First-principles data

With HSE06 + SOC, we obtain for p-type carriers in ferroelectric CsH2PO4 (remark: The holes are so heavy that they may hop rather than move in bands, which the calculation assumes) a largest ratio of power factor to scattering time at 300 K of 8.1 ×10¹⁰ W/(m K² s), a largest ratio of power factor to scattering time at 600 K of 10 ×10¹⁰ W/(m K² s) and a largest ratio of power factor to scattering time at 900 K of 9.3 ×10¹⁰ W/(m K² s).
Calculations on p-type carriers in monoclinic Ba2SrCaTe4 (P2/m) with HSE06 + SOC yield an absolute Seebeck coefficient S(T = 300 K) at doping level N = 1e+18 cm⁻³ of 450 μV K⁻¹, an absolute Seebeck coefficient S(T = 300 K) at doping level N = 1e+19 cm⁻³ of 261 μV K⁻¹, an absolute Seebeck coefficient S(T = 300 K) at doping level N = 1e+20 cm⁻³ of 103 μV K⁻¹ and an absolute Seebeck coefficient S(T = 300 K) at doping level N = 1e+21 cm⁻³ of 29 μV K⁻¹.
With r2SCAN, we obtain for tetragonal IrAl4Ge (I4_1/amd) a superconducting gap Δ of 0.037 meV, a superconducting London penetration depth of 47 nm, a coherence length of 3200 nm, an electronic heat capacity coefficient renormalised by electron-phonon coupling of 5.2 mJ/(K² mol of formula units), a DOS at E_F summed over both spin channels of 0.26 per eV per atom and a plasma frequency of 5.0 eV.
Calculations on Sr4PdO6 (R-3c) with r2SCAN yield a u_rms of Sr along c at 298 K of 0.077 Å, a root-mean-square displacement of strontium perpendicular to the c axis at 298 K of 0.080 Å, a u_rms of Pd along c at 298 K of 0.056 Å, a root-mean-square displacement of palladium perpendicular to the c axis at 298 K of 0.059 Å, a u_rms of O along c at 298 K of 0.080 Å and a root-mean-square displacement of oxygen perpendicular to the c axis at 298 K of 0.086 Å.